CuIr2MgSc4 in R-3m, neutral Cu-on-Ir antisite defect (CuIr), 32-atom cell; optB88-vdW; mean density of states in a window of roughly ±0.4 eV centred on EF 0.683 states/eV per atom
YTl2InBr6 in R3, Cd substituting for Tl (site 2 of 2), 1 in 6; DFT-LDA; theoretical widest gap in the density of states around EF 1.345 eV; theoretical energy gap between occupied and unoccupied states 0.068 eV
ZrRu2Si2 in I4/mmm; MS-PBEl; mean density of states in a window of roughly ±0.4 eV centred on EF 0.394 states/eV per atom
wurtz-stannite copper zinc silicon sulfide, Ga at the Zn position (GaZn), 1 in 4; r2SCAN meta-GGA; substitution energy E_sub 1.64 eV
S2Se8Sn4Zr in P3m1, neutral vacancy on the Se sublattice (VSe) (site 5 of 8), 45-atom cell; optB86b-vdW; theoretical widest gap in the density of states around EF 0.320 eV; theoretical energy gap between occupied and unoccupied states 0.320 eV
AgCu5 in P4/mmm; DFT (PBEsol); volume per atom 12.3 Å³ per atom
Al2PAs in P1, Si substituting for As (site 4 of 4), 1 in 8; MS-B86bl (remark: doubtful: it includes the strain energy of another functional's geometry); substitution energy E_sub 2.20 eV
CrMn3S6 in R-3, Zn at the Mn position (ZnMn) (site 2 of 2), 1 in 9; r2SCAN meta-GGA; mean density of states in a window of roughly ±0.4 eV centred on EF 0.344 states/eV per atom; near-EF spin polarization 94.11 %; net μ_spin per cell 22 μB; maximum local spin moment 4.153 μB